Q: What does r2SCAN+rVV10 give for a surface Si atom (bonded to 3 Si, and to Cl of the adsorbate; 0.3 Å below the adsorbate-free surface's top heavy atom) beside the adsorbed product of the step SiMe3Cl → SiMe3* + Cl* on adsorbate-free Si(100) with buckled Si-Si dimers in a p(2×2) arrangement (coverage 0.85 per nm²) (remark: the product may have lower forms)?
A: The smallest bonded Si–Si distance is 2.36 Å, the maximum bond distance r$_{max}$(Si–Si) is 2.41 Å and the interatomic distance of the Si-Cl bond (substrate to adsorbate) is 2.09 Å.